compound	symmetry	system	functional	remark	result
Hg2 Mg2 Te7 Zn3	R3m	-	DFT (PBEsol)	-	elastic Debye temperature θD 174.5 K
ordered Sc0.25Al0.75N	Amm2	at a pressure of 20 GPa	r2SCAN meta-GGA	-	softest optical mode frequency at q = 0 (negative if unstable) 161.5 1/cm; directionally averaged lattice thermal conductivity κL at room temperature 91.63 W m-1 K-1; mean phonon thermal conductivity κph at room temperature, excluding phonon-isotope scattering 91.71 W m-1 K-1
Ba4 Cu1 Pt2 Sb4 Zn1	Imm2	-	PET-OMat-S (machine-learned potential)	without LO-TO splitting	top zone-centre optical mode 170 1/cm
Hf3 In1 Ti2	Cmmm	at a pressure of 6 GPa	MS-PBEl	-	density of states N(E) averaged over approximately EF ± 0.2 eV 1.215 states/eV per atom